Calculated properties

## crystalline NbTiN₂/ZrO₂, with 7 interfacial O atoms per nm²
r2SCAN with HSE06 band edges results
remark: a learned potential made the glass; doubtful
barrier height Φ_Bp: 3.033 eV

## DyLaO₃/GaN heterojunction
dielectric-dependent PBE0 results
remark: a learned potential made the glass; 4f levels left out
calculated band gap of the dielectric: 5.280 eV

## TaS₂ contact to monolayer arsenene
r2SCAN+rVV10 with HSE06 band edges results
remark: this method failed a lab check: a barrier's change between two contacts, against spectra
barrier height Φ_Bn: 1.936 eV
barrier height Φ_Bp: 0.169 eV

## tetragonal MoSi₂(001)/cubic Ir(111)
r2SCAN+rVV10 results
separation work: 4.85 J/m²
shortest nearest-neighbor distance across the interface: 2.30 angstrom
contact potential difference Φ(MoSi₂) − Φ(Ir): -1.02 eV